Relaxed structures from a DFT study of interstitial H at the 30° Shockley partial in C (Fd-3m)

They can include metastable forms and reference structures, such as a clean host or a free molecule. Learned potentials proposed many of the starting structures, and made any amorphous part.

The defect in the perfect supercell (C576H, charge -1), relaxed in r2SCAN:
577
Lattice="13.0796 -12.3316 0 13.0796 12.3316 0 0 0 10.0687" pbc="T T T"
C 13.079 -10.792 0
C 14.533 -10.277 0
C 7.267 -6.679 -0.001
C 8.72 -6.166 -0.001
C 8.72 -4.624 0
C 5.814 -4.11 0.001
C 10.172 -4.111 -0.001
C 5.814 -2.568 0.001
C 10.172 -2.57 0
C 23.244 -2.589 0.008
C 2.907 -2.055 0.003
C 7.266 -2.055 0.001
C 11.626 -2.056 -0.001
C 2.907 -0.513 0.002
C 7.267 -0.513 0.002
C 11.626 -0.515 0.001
C 24.703 -0.52 0.001
C 4.36 0.002 0.001
C 8.72 0 0.002
C 13.079 -0.001 0
C 4.361 1.544 0.001
C 8.721 1.542 0.004
C 13.08 1.54 0.002
C 5.815 2.058 0.001
C 10.176 2.053 0.005
C 14.533 2.055 0.001
C 5.818 3.602 0.001
C 10.178 3.592 0.012
C 14.534 3.596 0.003
C 7.273 4.119 0.005
C 11.63 4.108 0.009
C 15.987 4.111 0.001
C 11.633 5.647 0.014
C 7.282 5.667 0.007
C 15.988 5.652 0.003
C 13.084 6.164 0.009
C 17.441 6.167 0.002
C 13.086 7.705 0.012
C 17.441 7.708 0.002
C 14.537 8.22 0.005
C 14.534 9.762 0.004
C 11.621 10.268 0.005
C 13.078 12.329 0.001
C 8.764 6.134 0.074
C 10.218 8.19 0.074
C 8.909 7.574 0.312
C 19.64 -4.628 1.246
C 16.715 -4.11 1.248
C 16.713 -2.569 1.25
C 21.083 -2.588 1.246
C 18.167 -2.056 1.247
C 19.619 -0.003 1.248
C 12.352 -10.278 1.258
C 12.353 -8.736 1.257
C 16.715 -8.733 1.257
C 9.446 -8.222 1.257
C 13.806 -8.221 1.257
C 9.446 -6.68 1.257
C 13.806 -6.68 1.255
C 18.171 -6.677 1.255
C 6.54 -6.165 1.258
C 10.899 -6.167 1.257
C 15.26 -6.165 1.254
C 6.54 -4.624 1.259
C 10.899 -4.625 1.257
C 15.26 -4.624 1.252
C 7.993 -4.11 1.259
C 12.351 -4.111 1.256
C 21.116 -4.141 1.32
C 3.635 -2.568 1.261
C 7.993 -2.569 1.259
C 12.352 -2.57 1.257
C 5.087 -2.054 1.26
C 9.446 -2.056 1.259
C 13.805 -2.056 1.255
C 22.527 -2.064 1.257
C 0.728 -0.514 1.26
C 5.087 -0.513 1.26
C 9.447 -0.515 1.26
C 13.806 -0.515 1.257
C 18.166 -0.515 1.25
C 22.525 -0.52 1.255
C 2.18 0.001 1.26
C 6.54 0 1.26
C 10.9 -0.002 1.26
C 15.259 0 1.255
C 23.978 -0.004 1.258
C 2.181 1.542 1.259
C 6.541 1.541 1.261
C 10.902 1.537 1.264
C 15.259 1.541 1.258
C 19.619 1.54 1.253
C 23.979 1.539 1.257
C 3.634 2.057 1.259
C 7.994 2.054 1.263
C 12.355 2.052 1.263
C 16.713 2.056 1.256
C 21.072 2.054 1.254
C 7.999 3.592 1.267
C 12.357 3.593 1.266
C 16.713 3.597 1.259
C 21.072 3.596 1.256
C 5.09 4.113 1.258
C 9.463 4.081 1.288
C 13.809 4.109 1.264
C 18.166 4.112 1.257
C 9.469 5.6 1.298
C 13.811 5.65 1.267
C 18.167 5.653 1.259
C 6.549 6.168 1.257
C 10.922 6.151 1.284
C 15.263 6.165 1.264
C 10.956 7.704 1.298
C 15.265 7.707 1.265
C 12.387 8.216 1.288
C 16.715 8.222 1.262
C 12.359 9.759 1.268
C 13.809 10.277 1.263
C 13.08 -10.791 2.517
C 14.533 -10.276 2.517
C 10.173 -8.736 2.515
C 14.533 -8.735 2.515
C 11.626 -8.222 2.515
C 15.987 -8.22 2.515
C 7.267 -6.679 2.516
C 11.626 -6.681 2.515
C 15.987 -6.679 2.513
C 8.719 -6.166 2.516
C 13.079 -6.166 2.514
C 17.441 -6.165 2.511
C 8.719 -4.625 2.517
C 13.078 -4.625 2.513
C 17.442 -4.624 2.506
C 5.814 -4.11 2.519
C 10.172 -4.111 2.516
C 14.531 -4.111 2.511
C 18.899 -4.113 2.502
C 5.814 -2.568 2.519
C 10.172 -2.57 2.517
C 14.531 -2.569 2.512
C 18.895 -2.571 2.505
C 23.258 -2.573 2.524
C 2.909 -2.054 2.521
C 7.266 -2.055 2.518
C 11.625 -2.056 2.516
C 15.985 -2.055 2.509
C 20.35 -2.061 2.502
C 2.908 -0.513 2.519
C 7.267 -0.514 2.519
C 11.626 -0.516 2.518
C 15.985 -0.514 2.512
C 20.346 -0.517 2.507
C 24.707 -0.516 2.518
C 0 -0.001 2.518
C 4.36 0.001 2.519
C 8.72 -0.002 2.52
C 13.079 -0.001 2.517
C 17.439 0.001 2.51
C 21.799 -0.002 2.511
C 4.361 1.542 2.518
C 8.722 1.538 2.523
C 13.081 1.539 2.52
C 17.439 1.542 2.513
C 21.799 1.54 2.513
C 10.179 2.044 2.529
C 5.814 2.056 2.519
C 14.534 2.055 2.518
C 18.892 2.056 2.511
C 23.252 2.054 2.515
C 5.815 3.597 2.518
C 10.182 3.576 2.535
C 14.535 3.596 2.521
C 18.893 3.598 2.514
C 7.269 4.109 2.522
C 11.634 4.102 2.531
C 15.988 4.111 2.519
C 20.346 4.111 2.515
C 7.272 5.648 2.524
C 11.64 5.643 2.534
C 15.989 5.652 2.521
C 8.729 6.151 2.543
C 13.091 6.162 2.531
C 17.441 6.167 2.519
C 13.102 7.706 2.536
C 17.442 7.708 2.52
C 10.19 8.218 2.543
C 14.546 8.22 2.53
C 14.537 9.762 2.523
C 11.63 10.274 2.522
C 8.723 7.705 2.568
C 12.353 -10.277 3.775
C 12.353 -8.736 3.774
C 16.713 -8.734 3.775
C 9.446 -8.221 3.773
C 13.806 -8.221 3.774
C 9.446 -6.68 3.774
C 13.805 -6.68 3.772
C 18.166 -6.679 3.772
C 6.54 -6.165 3.776
C 10.899 -6.166 3.774
C 15.258 -6.166 3.77
C 6.541 -4.624 3.777
C 10.898 -4.625 3.773
C 15.256 -4.624 3.768
C 19.619 -4.624 3.768
C 7.993 -4.11 3.776
C 12.35 -4.111 3.772
C 16.709 -4.11 3.764
C 21.077 -4.114 3.79
C 3.635 -2.568 3.779
C 7.993 -2.569 3.777
C 12.351 -2.57 3.773
C 16.71 -2.568 3.766
C 21.073 -2.569 3.768
C 5.088 -2.054 3.778
C 9.446 -2.056 3.777
C 13.803 -2.055 3.771
C 18.164 -2.054 3.763
C 22.527 -2.056 3.774
C 0.727 -0.514 3.778
C 5.087 -0.513 3.778
C 9.447 -0.516 3.779
C 13.805 -0.514 3.774
C 18.164 -0.512 3.766
C 22.525 -0.514 3.772
C 2.18 0 3.777
C 6.54 0 3.778
C 10.901 -0.004 3.78
C 15.258 0.001 3.772
C 19.618 0.003 3.764
C 23.979 -0.001 3.775
C 2.18 1.542 3.776
C 6.54 1.541 3.778
C 10.902 1.534 3.784
C 15.259 1.542 3.774
C 19.618 1.544 3.768
C 23.979 1.541 3.774
C 3.633 2.056 3.776
C 7.994 2.054 3.781
C 12.355 2.051 3.782
C 16.712 2.057 3.772
C 21.072 2.056 3.771
C 7.995 3.594 3.782
C 12.357 3.592 3.785
C 16.713 3.598 3.775
C 21.072 3.597 3.773
C 5.087 4.111 3.775
C 9.452 4.102 3.789
C 13.81 4.109 3.783
C 18.166 4.113 3.774
C 9.45 5.643 3.793
C 13.812 5.65 3.785
C 18.167 5.654 3.776
C 6.54 6.165 3.774
C 10.906 6.162 3.79
C 15.264 6.165 3.783
C 10.91 7.707 3.793
C 15.268 7.708 3.784
C 12.363 8.219 3.789
C 16.717 8.222 3.781
C 12.357 9.762 3.782
C 13.809 10.276 3.781
C 13.079 -10.791 5.034
C 14.532 -10.276 5.034
C 10.173 -8.735 5.032
C 14.532 -8.735 5.033
C 11.626 -8.222 5.032
C 15.985 -8.221 5.032
C 7.267 -6.679 5.033
C 11.625 -6.68 5.032
C 15.984 -6.679 5.029
C 8.72 -6.166 5.033
C 13.077 -6.167 5.031
C 17.436 -6.165 5.028
C 8.72 -4.624 5.034
C 13.075 -4.625 5.029
C 17.43 -4.623 5.021
C 5.815 -4.11 5.037
C 10.172 -4.111 5.033
C 14.524 -4.111 5.026
C 18.883 -4.11 5.017
C 5.814 -2.568 5.036
C 10.172 -2.57 5.035
C 14.528 -2.569 5.027
C 18.887 -2.565 5.02
C 23.252 -2.568 5.036
C 2.908 -2.055 5.038
C 7.267 -2.055 5.036
C 11.625 -2.057 5.034
C 15.98 -2.053 5.025
C 20.342 -2.046 5.017
C 2.907 -0.513 5.037
C 7.267 -0.513 5.037
C 11.626 -0.516 5.036
C 15.982 -0.512 5.027
C 20.341 -0.505 5.021
C 24.705 -0.514 5.035
C -0.001 -0.001 5.035
C 4.36 0.001 5.036
C 8.72 0 5.038
C 13.079 -0.001 5.035
C 17.435 0.005 5.025
C 21.797 0.003 5.028
C 4.36 1.542 5.035
C 8.72 1.541 5.039
C 13.08 1.54 5.038
C 17.437 1.545 5.028
C 21.798 1.543 5.029
C 5.813 2.056 5.036
C 10.175 2.053 5.042
C 14.533 2.055 5.036
C 18.89 2.063 5.026
C 23.252 2.055 5.032
C 5.813 3.598 5.035
C 10.175 3.594 5.046
C 14.535 3.596 5.039
C 18.892 3.601 5.03
C 7.267 4.111 5.038
C 11.628 4.109 5.044
C 15.987 4.111 5.036
C 20.346 4.112 5.032
C 7.265 5.652 5.036
C 11.628 5.651 5.047
C 15.989 5.652 5.039
C 8.72 6.166 5.042
C 13.082 6.165 5.044
C 17.441 6.167 5.037
C 8.715 7.71 5.021
C 13.083 7.707 5.046
C 17.442 7.708 5.038
C 10.173 8.221 5.042
C 14.536 8.221 5.043
C 14.534 9.763 5.04
C 11.627 10.276 5.038
C 21.069 -4.108 6.242
C 12.352 -10.277 6.292
C 12.352 -8.736 6.292
C 16.712 -8.734 6.292
C 9.446 -8.221 6.291
C 13.805 -8.222 6.291
C 9.446 -6.68 6.292
C 13.804 -6.68 6.289
C 18.163 -6.677 6.288
C 6.541 -6.165 6.293
C 10.899 -6.166 6.291
C 15.255 -6.166 6.287
C 19.614 -6.162 6.286
C 6.541 -4.624 6.294
C 10.898 -4.625 6.291
C 15.247 -4.623 6.28
C 19.602 -4.621 6.267
C 7.993 -4.11 6.293
C 12.351 -4.111 6.29
C 16.69 -4.109 6.275
C 3.634 -2.568 6.296
C 7.993 -2.569 6.294
C 12.351 -2.57 6.291
C 16.701 -2.565 6.279
C 21.064 -2.554 6.267
C 5.087 -2.054 6.295
C 9.446 -2.056 6.294
C 13.803 -2.055 6.289
C 22.521 -2.051 6.286
C 18.153 -2.046 6.276
C 0.726 -0.514 6.295
C 5.087 -0.513 6.295
C 9.446 -0.514 6.295
C 13.805 -0.514 6.291
C 18.158 -0.505 6.279
C 22.523 -0.512 6.288
C 2.179 0 6.295
C 6.54 0.001 6.295
C 10.9 -0.001 6.296
C 15.257 0.001 6.289
C 19.61 0.021 6.275
C 23.977 0 6.292
C 2.18 1.541 6.293
C 6.54 1.543 6.295
C 10.9 1.54 6.299
C 15.259 1.542 6.292
C 23.978 1.541 6.291
C 19.613 1.552 6.281
C 3.633 2.056 6.293
C 7.994 2.057 6.297
C 12.354 2.054 6.297
C 16.712 2.057 6.29
C 21.071 2.059 6.287
C 7.993 3.599 6.299
C 12.354 3.596 6.301
C 16.713 3.598 6.293
C 21.072 3.598 6.29
C 5.086 4.112 6.292
C 9.446 4.114 6.303
C 13.807 4.11 6.298
C 18.166 4.113 6.292
C 9.442 5.658 6.308
C 13.808 5.652 6.301
C 18.167 5.653 6.294
C 10.897 6.168 6.306
C 15.261 6.166 6.298
C 10.893 7.71 6.308
C 15.261 7.708 6.299
C 12.35 8.221 6.304
C 16.714 8.222 6.297
C 12.351 9.762 6.299
C 13.805 10.276 6.297
C 10.173 -8.735 7.55
C 15.985 -8.221 7.55
C 11.626 -6.68 7.55
C 15.984 -6.68 7.547
C 13.078 -6.166 7.549
C 17.433 -6.162 7.543
C 13.077 -4.625 7.548
C 17.406 -4.619 7.522
C 14.528 -4.11 7.545
C 18.836 -4.107 7.512
C 14.529 -2.569 7.547
C 18.87 -2.554 7.526
C 15.981 -2.054 7.543
C 20.323 -2.004 7.512
C 15.983 -0.512 7.546
C 20.329 -0.484 7.522
C 17.436 0.004 7.544
C 21.793 0.004 7.543
C 17.437 1.544 7.547
C 21.798 1.543 7.547
C 18.89 2.059 7.546
C 23.252 2.055 7.549
C 18.892 3.599 7.55
C 20.346 4.111 7.55
C 8.677 7.738 7.49
C 13.079 -10.791 7.551
C 14.532 -10.277 7.551
C 14.532 -8.735 7.55
C 11.626 -8.222 7.55
C 7.267 -6.679 7.551
C 8.72 -6.166 7.551
C 8.72 -4.624 7.551
C 5.814 -4.11 7.553
C 10.172 -4.111 7.551
C 5.814 -2.568 7.553
C 10.172 -2.57 7.552
C 23.244 -2.571 7.553
C 2.906 -2.055 7.555
C 7.267 -2.054 7.553
C 11.625 -2.056 7.551
C 2.906 -0.513 7.553
C 7.267 -0.513 7.553
C 11.626 -0.515 7.553
C 24.703 -0.516 7.552
C 4.36 0.001 7.553
C 8.72 0.001 7.554
C 13.079 -0.001 7.551
C 4.361 1.543 7.553
C 8.72 1.543 7.556
C 13.08 1.541 7.554
C 5.814 2.058 7.553
C 10.174 2.056 7.557
C 14.533 2.055 7.552
C 5.814 3.601 7.552
C 10.173 3.599 7.562
C 14.534 3.597 7.555
C 7.267 4.117 7.555
C 11.627 4.111 7.56
C 15.987 4.111 7.553
C 7.265 5.661 7.553
C 11.625 5.653 7.563
C 15.987 5.653 7.555
C 8.709 6.185 7.564
C 13.079 6.166 7.56
C 17.441 6.167 7.553
C 13.078 7.707 7.562
C 17.441 7.708 7.554
C 10.152 8.225 7.564
C 14.533 8.221 7.558
C 14.532 9.762 7.556
C 11.621 10.274 7.555
C 13.077 12.33 7.553
C 20.884 -3.977 8.498
C 19.574 -4.593 8.736
C 21.028 -2.537 8.736
C 12.351 -10.278 8.809
C 12.352 -8.736 8.809
C 16.715 -8.732 8.809
C 9.446 -8.222 8.808
C 13.806 -8.222 8.809
C 9.446 -6.68 8.809
C 13.806 -6.68 8.807
C 18.171 -6.671 8.805
C 6.54 -6.165 8.81
C 10.899 -6.167 8.809
C 15.259 -6.165 8.806
C 19.628 -6.146 8.802
C 6.54 -4.624 8.811
C 10.899 -4.625 8.809
C 15.256 -4.623 8.805
C 7.993 -4.11 8.81
C 12.351 -4.111 8.808
C 16.706 -4.108 8.798
C 3.634 -2.568 8.813
C 7.993 -2.569 8.811
C 12.352 -2.57 8.809
C 16.708 -2.567 8.801
C 5.087 -2.054 8.812
C 9.446 -2.055 8.811
C 13.804 -2.055 8.807
C 18.159 -2.051 8.796
C 22.51 -2.07 8.802
C 0.725 -0.515 8.812
C 5.087 -0.512 8.812
C 9.446 -0.514 8.812
C 13.805 -0.514 8.809
C 18.162 -0.511 8.801
C 22.52 -0.522 8.805
C 2.179 0 8.812
C 6.54 0.002 8.812
C 10.9 -0.001 8.812
C 15.258 0.001 8.807
C 19.615 0.005 8.798
C 23.974 -0.005 8.809
C 2.18 1.542 8.81
C 6.541 1.544 8.812
C 10.9 1.54 8.814
C 15.259 1.542 8.809
C 19.617 1.544 8.805
C 23.977 1.538 8.809
C 3.634 2.057 8.81
C 7.994 2.059 8.814
C 12.354 2.054 8.813
C 16.712 2.057 8.808
C 21.071 2.055 8.806
C 7.995 3.603 8.816
C 12.354 3.596 8.816
C 16.713 3.598 8.81
C 21.072 3.596 8.808
C 5.089 4.117 8.809
C 9.448 4.117 8.821
C 13.808 4.11 8.815
C 18.166 4.112 8.809
C 9.447 5.665 8.832
C 13.808 5.652 8.817
C 18.167 5.653 8.811
C 10.899 6.167 8.824
C 15.261 6.166 8.814
C 10.888 7.703 8.832
C 15.262 7.708 8.815
C 12.348 8.218 8.821
C 16.714 8.222 8.813
C 12.349 9.759 8.816
C 13.804 10.274 8.814
H 21.437 -4.367 9.439
C 18.904 -4.106 10.046
C 20.345 -2.068 10.047
C 10.172 -8.737 10.067
C 14.533 -8.735 10.067
C 11.626 -8.222 10.067
C 15.987 -8.219 10.067
C 11.626 -6.681 10.067
C 15.988 -6.678 10.065
C 13.079 -6.166 10.066
C 17.444 -6.162 10.063
C 13.078 -4.625 10.066
C 17.445 -4.621 10.058
C 14.531 -4.111 10.064
C 14.531 -2.569 10.065
C 18.893 -2.57 10.054
C 15.984 -2.055 10.062
C 15.985 -0.513 10.064
C 20.344 -0.52 10.058
C 17.438 0.001 10.062
C 21.797 -0.006 10.063
C 17.439 1.542 10.065
C 21.798 1.538 10.065
C 18.892 2.057 10.065
C 23.251 2.053 10.066
C 18.892 3.598 10.067
C 20.346 4.111 10.067
